Calculated properties

Crystal & Symmetry & System & Method & Local moment on the P atom (charge +4, in its PAW sphere) [μB] & Local moment on the P atom (charge 0, in its PAW sphere) [μB] \\
\hline
α-quartz germanium dioxide & #152 & P-on-O substitution & r²SCAN & 0.24 & 0.39 \\